With HISS, we obtain for an isolated sheet of Ga1 In1 S1 Te1 (R3m, no. 160) (3 layers thick) a calculated smallest valence-to-conduction band gap at the same k-point of 1.434 eV and a harmonic average of the effective mass of holes over crystal directions of 4.318 m₀. With PBEsol+SOC, we obtain for CeSI (Pbca) a calculated bandgap energy of 0.0 eV. Calculations on Cu3 S2 Se2 V1 (Cmm2, no. 35) with r2SCAN yield a ΔHf of -0.7 eV per atom. With PBEsol, we obtain for Ag1 Au1 Cu1 In4 (P1, no. 1) a D(E) averaged from about 0.4 eV below to about 0.4 eV above EF of 0.371 states/eV per atom and an E_mix (ref. AuAg₂In₄ and AuCu₂In₄, both C2/m) of 13.18 meV atom⁻¹. With HSE06, we obtain for Ge2 Mg1 O8 Zn3 (R-3m, no. 166) (remark: doubtful: it includes the strain energy of another functional's geometry) a ΔHf of -1.8 eV per atom. With HSE06, we obtain for Hf3 Lu4 O12(001) (P-1, no. 2) (12.4 Å thick) an ionization energy of 6.7 eV. Calculations on C5 Ca4 Fe1 Ni2 (C2/m, no. 12) with PBEsol (remark: not the ground state) yield a cell parameter a of 10.98 Å, a unit-cell parameter b of 3.734 Å, a lattice parameter c of 9.705 Å, a density of 3.561 g/cm³, a mean nearest-neighbour distance of 1.881 Å and an angle β between the conventional lattice vectors a and c of 112.7 deg. With WC, we obtain for Cd1 Ga7 Mg1 (Imm2, no. 44) (remark: doubtful: it includes the strain energy of another functional's geometry) an E_mix (ref. MgCd₈ and MgGa₈, both I4/mmm) of 8.745 meV atom⁻¹.